DFT results

Sb38Te62 glass (at.%) / r²SCAN with HSE06's shift (remark: a learned potential made the glass) / refractive index at a wavelength of 1550 nm 5.216
As19Sb42Se39 glass (at.%) / r²SCAN with HSE06's shift (remark: a learned potential made the glass) / refractive index at a wavelength of 1550 nm 3.962
Ge25Te61Se14 glass (at.%) / r²SCAN with HSE06's shift (remark: a learned potential made the glass) / refractive index at a wavelength of 1550 nm 4.118
Ge11As29Te25Se35 glass (at.%) / r²SCAN with HSE06's shift (remark: a learned potential made the glass) / refractive index at a wavelength of 1550 nm 3.242
Ge10Si15Te40Se35 glass (at.%) / r²SCAN with HSE06's shift (remark: a learned potential made the glass) / refractive index at a wavelength of 1550 nm 3.049
Ag15Ge15Sb20Se50 glass (at.%) / r²SCAN with HSE06's shift (remark: a learned potential made the glass) / refractive index at a wavelength of 1550 nm 3.603
As26Se41S33 glass (at.%) / r²SCAN with HSE06's shift (remark: a learned potential made the glass) / refractive index at a wavelength of 1550 nm 2.590
amorphous Ge5Te79Se16 / r²SCAN with HSE06's shift (remark: a learned potential made the glass) / refractive index at a wavelength of 1550 nm 4.490
Ge20Si12Te30S38 glass (at.%) / r²SCAN with HSE06's shift (remark: a learned potential made the glass) / refractive index at a wavelength of 1550 nm 2.860
amorphous Sb45As5Se50 / r²SCAN with HSE06's shift (remark: a learned potential made the glass) / refractive index at a wavelength of 1550 nm 3.731
amorphous Ga28Ge22Sb5Se45 / r²SCAN with HSE06's shift (remark: a learned potential made the glass) / refractive index at a wavelength of 1550 nm 3.601
Ge49Sb15Se36 glass (at.%) / r²SCAN with HSE06's shift (remark: a learned potential made the glass) / refractive index at a wavelength of 1550 nm 4.167
Ga18Te50S32 glass (at.%) / r²SCAN with HSE06's shift (remark: a learned potential made the glass) / refractive index at a wavelength of 1550 nm 4.029
Sb40Te24Se36 glass (at.%) / r²SCAN with HSE06's shift (remark: a learned potential made the glass) / refractive index at a wavelength of 1550 nm 3.918
Se50Ge20Te20Ag10 glass / r²SCAN with HSE06's shift (remark: a learned potential made the glass) / refractive index at a wavelength of 1550 nm 3.350
Ge50Te30Sb20 glass / r²SCAN with HSE06's shift (remark: a learned potential made the glass) / refractive index at a wavelength of 1550 nm 5.008
As11Sb42Se47 glass (at.%) / r²SCAN with HSE06's shift (remark: a learned potential made the glass) / refractive index at a wavelength of 1550 nm 3.703
amorphous Ge35Si20Sb15Te30 / r²SCAN with HSE06's shift (remark: a learned potential made the glass) / refractive index at a wavelength of 1550 nm 4.694
amorphous Ge20Te50S30 / r²SCAN with HSE06's shift (remark: a learned potential made the glass) / refractive index at a wavelength of 1550 nm 3.477
Ge37S63 glass (at.%) / r²SCAN with HSE06's shift (remark: a learned potential made the glass) / refractive index at a wavelength of 1550 nm 2.244
As5Sb41Se54 glass (at.%) / r²SCAN with HSE06's shift (remark: a learned potential made the glass) / refractive index at a wavelength of 1550 nm 3.522
Ge16Te50S34 glass (at.%) / r²SCAN with HSE06's shift (remark: a learned potential made the glass) / refractive index at a wavelength of 1550 nm 3.483
Ge46Te5Se49 glass (at.%) / r²SCAN with HSE06's shift (remark: a learned potential made the glass) / refractive index at a wavelength of 1550 nm 3.312
amorphous Sb40Se50Te10 / r²SCAN with HSE06's shift (remark: a learned potential made the glass) / refractive index at a wavelength of 1550 nm 3.497